Calculations on LaAuOS (P21) with HSE06 hybrid DFT yield a theoretical E<sub>g</sub>^dir of 3.44 eV, a theoretical electronic band gap E<sub>g</sub> with SOC included of 3.13 eV and a theoretical smallest direct gap including spin–orbit coupling (SOC) of 3.28 eV. Calculations on Rb2LiScF6 (Fm-3m) with HSE06 hybrid DFT yield a theoretical E<sub>g</sub>^dir of 9.39 eV and a theoretical electronic band gap E<sub>g</sub> with SOC included of 9.38 eV. With HSE06 hybrid DFT, we obtain for BiRu<sub>2</sub>O<sub>7</sub> (I2<sub>1</sub>2<sub>1</sub>2<sub>1</sub>, no. 24) a theoretical E<sub>g</sub>^dir of 0.51 eV. Calculations on Sc<sub>2</sub>Pt<sub>2</sub>SbAs (Pm, no. 6) with HSE06 hybrid DFT yield a theoretical E<sub>g</sub>^dir of 0.42 eV, a theoretical electronic band gap E<sub>g</sub> with SOC included of 0.22 eV and a theoretical smallest direct gap including spin–orbit coupling (SOC) of 0.22 eV. With HSE06 hybrid DFT, we obtain for Na2InF5 (Cmcm) a theoretical E<sub>g</sub>^dir of 6.96 eV and a theoretical electronic band gap E<sub>g</sub> with SOC included of 6.95 eV. Calculations on Rb3Fe2I8 (P1) with HSE06 hybrid DFT yield a theoretical E<sub>g</sub>^dir of 1.39 eV and a theoretical electronic band gap E<sub>g</sub> with SOC included of 1.36 eV. Calculations on C11H12N4S2 (P-1) with HSE06 hybrid DFT yield a theoretical E<sub>g</sub>^dir of 2.91 eV and a theoretical electronic band gap E<sub>g</sub> with SOC included of 2.81 eV. Calculations on Cs2Li2SiSe4 (P-1) with HSE06 hybrid DFT yield a theoretical E<sub>g</sub>^dir of 3.42 eV and a theoretical electronic band gap E<sub>g</sub> with SOC included of 3.29 eV. With HSE06 hybrid DFT, we obtain for BaBeNpS4 (P21/m) a theoretical E<sub>g</sub>^dir of 1.35 eV. With HSE06 hybrid DFT, we obtain for C<sub>11</sub>H<sub>10</sub>N<sub>2</sub>O<sub>5</sub>S (P-1, no. 2) a theoretical E<sub>g</sub>^dir of 5.35 eV and a theoretical electronic band gap E<sub>g</sub> with SOC included of 5.30 eV. With HSE06 hybrid DFT, we obtain for CdHPO<sub>3</sub> (R-3, no. 148) a theoretical E<sub>g</sub>^dir of 5.58 eV and a theoretical electronic band gap E<sub>g</sub> with SOC included of 5.29 eV. Calculations on double perovskite Cs<sub>2</sub>CuSbCl<sub>6</sub> with HSE06 hybrid DFT yield a theoretical E<sub>g</sub>^dir of 2.83 eV, a theoretical electronic band gap E<sub>g</sub> with SOC included of 1.62 eV and a theoretical smallest direct gap including spin–orbit coupling (SOC) of 2.63 eV. As measured, Cs2CuSbCl6 (double perovskite, Fm-3m) has an optical gap of 1.5 eV (film, 298 K, direct, UV-Vis Tauc plot). With HSE06 hybrid DFT, we obtain for KGe<sub>2</sub>V<sub>3</sub>O<sub>9</sub> (P6<sub>3</sub>/mmc, no. 194) a theoretical E<sub>g</sub>^dir of 3.05 eV. With GW (G0W0@r²SCAN), we obtain for NaNbO2 (P63/mmc) a theoretical E<sub>g</sub>^dir of 2.45 eV, a renormalisation factor Z at the valence-band maximum of 0.75, a quasi-particle pole strength at the conduction band bottom of 0.76, a theoretical electronic band gap E<sub>g</sub> with SOC included of 2.32 eV and a theoretical smallest direct gap including spin–orbit coupling (SOC) of 2.39 eV. With HSE06 hybrid DFT, we obtain for CsLuFeS<sub>3</sub> (Cmcm, no. 63) a theoretical E<sub>g</sub>^dir of 2.03 eV. With HSE06 hybrid DFT, we obtain for K<sub>2</sub>PbZnCl<sub>6</sub> (R-3, no. 148) a theoretical E<sub>g</sub>^dir of 4.64 eV, a theoretical electronic band gap E<sub>g</sub> with SOC included of 3.75 eV and a theoretical smallest direct gap including spin–orbit coupling (SOC) of 4.30 eV. With HSE06 hybrid DFT, we obtain for OsOCl4 (P21/c) a theoretical E<sub>g</sub>^dir of 2.39 eV, a theoretical electronic band gap E<sub>g</sub> with SOC included of 2.29 eV and a theoretical smallest direct gap including spin–orbit coupling (SOC) of 2.31 eV. Calculations on C16H22N2O20P4Zn3 (P-1) with HSE06 hybrid DFT yield a theoretical E<sub>g</sub>^dir of 4.31 eV and a theoretical electronic band gap E<sub>g</sub> with SOC included of 4.31 eV. With r²SCAN+rVV10, we obtain for Rb<sub>3</sub>Y<sub>2</sub>AcSe<sub>6</sub> (C2/m, no. 12) a theoretical E<sub>g</sub>^dir of 2.78 eV and a theoretical electronic band gap E<sub>g</sub> with SOC included of 2.33 eV. Calculations on C<sub>6</sub>H<sub>10</sub>N<sub>18</sub>O<sub>2</sub> (P-1, no. 2) with HSE06 hybrid DFT yield a theoretical E<sub>g</sub>^dir of 4.04 eV and a theoretical electronic band gap E<sub>g</sub> with SOC included of 3.98 eV. With HSE06 hybrid DFT, we obtain for CeHfTi<sub>2</sub>O<sub>8</sub> (I-4, no. 82) a theoretical E<sub>g</sub>^dir of 3.53 eV, a theoretical electronic band gap E<sub>g</sub> with SOC included of 3.37 eV and a theoretical smallest direct gap including spin–orbit coupling (SOC) of 3.38 eV. Calculations on PrFeGe2O7 (P21/c) with HSE06 hybrid DFT (remark: 4f levels left out) yield a theoretical E<sub>g</sub>^dir of 4.05 eV. Calculations on Ca<sub>3</sub>AlAs<sub>3</sub> (Pnma, no. 62) with HSE06 hybrid DFT yield a theoretical E<sub>g</sub>^dir of 1.35 eV and a theoretical electronic band gap E<sub>g</sub> with SOC included of 1.28 eV. With HSE06 hybrid DFT, we obtain for FrAgCl2 (Cmcm) a theoretical E<sub>g</sub>^dir of 4.02 eV, a theoretical electronic band gap E<sub>g</sub> with SOC included of 3.66 eV and a theoretical smallest direct gap including spin–orbit coupling (SOC) of 3.96 eV. With r²SCAN+rVV10, we obtain for BaSrMgAsP (Cmc2<sub>1</sub>, no. 36) a theoretical E<sub>g</sub>^dir of 1.46 eV. Calculations on Ag4Zn6F19 (C2) with HSE06 hybrid DFT yield a theoretical E<sub>g</sub>^dir of 0.26 eV. With HSE06 hybrid DFT, we obtain for LiTlPtF<sub>6</sub> (P-31c, no. 163) a theoretical E<sub>g</sub>^dir of 4.18 eV, a theoretical electronic band gap E<sub>g</sub> with SOC included of 4.17 eV and a theoretical smallest direct gap including spin–orbit coupling (SOC) of 4.20 eV. With r2SCAN meta-GGA, we obtain for KBaB<sub>5</sub>O<sub>9</sub> (P2<sub>1</sub>/c, no. 14) a theoretical E<sub>g</sub>^dir of 5.55 eV. Calculations on CuMn<sub>3</sub>Cr<sub>2</sub>(PO<sub>4</sub>)<sub>6</sub> (P1, no. 1) with HSE06 hybrid DFT yield a theoretical E<sub>g</sub>^dir of 0.97 eV. With HSE06 hybrid DFT, we obtain for NbAsO<sub>4</sub> (Pnna, no. 52) a theoretical E<sub>g</sub>^dir of 4.07 eV and a theoretical electronic band gap E<sub>g</sub> with SOC included of 3.69 eV. With HSE06 hybrid DFT, we obtain for V(PO4)F (C2/c) a theoretical E<sub>g</sub>^dir of 2.88 eV. With HSE06 hybrid DFT, we obtain for AcAlMoO<sub>6</sub> (P312, no. 149) a theoretical E<sub>g</sub>^dir of 3.52 eV, a theoretical electronic band gap E<sub>g</sub> with SOC included of 3.45 eV and a theoretical smallest direct gap including spin–orbit coupling (SOC) of 3.45 eV.